Simulation summary

With r²SCAN+rVV10, we obtain for SrB2O(OH)6·2H2O [P-1] a cell volume per atom of 8 A^3/atom.